Simulation summary

Formula; Space group; Case; Theory; Remark; Result
pristine Al(111); -; ordered monolayer of the sulfonic acid C4H10O3S (R-SO3H → RSO3* + ½ H2, R = butyl), 2-molecule cell, 4.15 molecules/nm²; optB88-vdW on rev-vdW-DF2 geometries; "this kind of calculation missed its lab check; such changes were mostly too negative; noisy by about 0.05 eV; a thicker slab binds a little more weakly"; work function change upon coating -0.87 eV
α-quartz silicon dioxide; P3_221, trigonal; technetium substitutional on silicon, charge 0, spin 1/2, about C2 symmetry, nucleus: Tc with 4 O at 1.85 to 1.86 Å, part of the defect and with the most spin; HSE06 hybrid DFT; "not checked against measurements; the ground state is unsure"; "⁹⁹Tc nuclear quadrupole coupling constant (NQCC), eQV_zz/h -8.01 MHz; EFG asymmetry parameter η 0.00"
monoclinic zirconium dioxide; P2_1/c, monoclinic; niobium substitutional on zirconium, charge 0, spin 1/2, about C1 symmetry, nucleus: Nb with 7 O at 2.00 to 2.27 Å, part of the defect and with the most spin; PBEsol on HSE06 geometries; -; atomic spin population (Voronoi partitioning) 0.658 electrons
short-circuited TiN(111)/Hf0.5Zr0.5O2(001)/TiN(111) capacitor with a polar Pca2_1 film and Ti-terminated electrodes; -; 8 cation planes thick, ordered alloy, rock-salt TiN strained to fit the film, abrupt single-domain model, polarization counted from cubic fluorite, with 1/2 O removed and 1/2 N added for each outermost cation at its top interface, polarized toward the top interface, at the interface that the polarization points away from; r2SCAN+rVV10; "not checked against measurements; the film became distorted at an interface"; "Hf(film)–Ti(electrode) contacts per unit interface area 12.6 per nm²; shortest contact distance between film Hf and electrode Ti atoms 2.92 Å; avg. contact length, film Hf to electrode Ti 3.39 Å"
gas-phase ion-pair formation e⁻ + PH(NEt2)2 → PH(NEt2)⁻ + NEt2⁺ (rearranged) + e⁻; -; -; ωB97M-V//ωB97X-D3(BJ); not checked against measurements; thermochemical reaction threshold ΔE(0 K) 7.17 eV
W_3 on unpassivated Si(100) p(2×2) (buckled-dimer reconstruction); -; lowest-energy isomer identified, without surface reaction; r2SCAN+rVV10; "this method missed its lab check; may include a change of the surface itself; an atom lies within the surface; the intact adatom is only metastable; rests on an intact structure that is metastable against reacting with the surface"; average adatom–adatom binding energy per atom of the cluster, isolated-adatom reference (positive = attractive) 0.43 eV
θ-aluminum oxide; C2/m, monoclinic; hafnium substitutional on aluminum neighboring a magnesium substitutional on aluminum, charge -1, spin 1/2, on the Al site with 6 O at a mean 1.93 Å and the Al site with 6 O at a mean 1.93 Å, about C1 symmetry, nucleus: Al with 4 O at 1.75 to 1.79 Å, 3.0 Å from the atom with the most spin; PBEsol on HSE06 geometries; -; "²⁷Al quadrupolar coupling constant -5.14 MHz; atomic spin population (Voronoi partitioning) 0.093 electrons"
the aqueous half-reaction [TiOF(OH)3]²⁻ + H⁺ + e⁻ ⇌ [TiF(OH)4]²⁻; -; -; PBE0-D3(BJ)/SMD//B3LYP-D4 with no outer waters; "the same calculation in ωB97M-V/SMD missed its lab check; the method's mean absolute error on like measurements is 0.38 V"; standard electrode potential vs SHE -0.77 V
a single Ti adatom on Ir(100); -; -; r2SCAN+rVV10; this method missed its lab check on metal adatoms; adatom adsorption energy E_ads (gas-phase atom as zero, negative if bound) -7.280 eV
(11-20) face of 4H-SiC terminated by hydrogen; -; "reaction NH3(g) + H* → NH2* + H2(g) (exchange with a surface group; the two bonds swap partners) at a surface Si atom, 1.07 nm² surface cell"; r2SCAN+rVV10; charges from the smooth valence density; "q_Bader(reacting Si) at the TS 2.80 e; q_Bader(reacting N) at the TS -1.49 e"
Zn2SnO4; P4122; Re on Sn's site, in the growth that favours it most, with chemical potentials relative to the elements of -0.71 eV for Re and -1.38 eV for Sn; r2SCAN with HSE06 band edges; not checked against measurements; "defect formation energy of the +3 charge state for EF at the valence band edge -4.77 eV; defect formation energy of the +2 charge state for EF at the valence band edge -3.68 eV; defect formation energy of the +1 charge state for EF at the valence band edge -1.96 eV; defect formation energy of the 0 charge state for EF at the valence band edge 0.49 eV; formation energy ΔEf with the Fermi level at the center of the bandgap -0.41 eV"
transition state in the aqueous cleavage of the Ti-N bond of Ti(OOH)(OH)2-NHTi(OH)3 (a cluster model of titanium nitride in peroxide) by acid hydrolysis with H3O⁺; -; "3 further explicit waters, etchant at 1 mol/L, hydrolysis; at this point: Ti-N breaks"; B3LYP-D4/C-PCM; -; "d(Ti–N) for the bond to the leaving group 2.573 Å; abs(ν_imag) 138 cm^-1"